Simulation summary

## Cu₂LuMg (Fm3̄m, #225)
WC results
volume: 17 Å³ per atom